MgZnCdO3 (space group Cm); r2SCAN meta-GGA; ΔHf: -1.91 eV atom⁻¹
α-MnTe (space group P63/mmc), neutral Te interstitial, 36-atom cell, Mn-rich; r2SCAN meta-GGA (remark: doubtful: it includes the strain energy of another functional's geometry); defect formation enthalpy ΔHf: 5.21 eV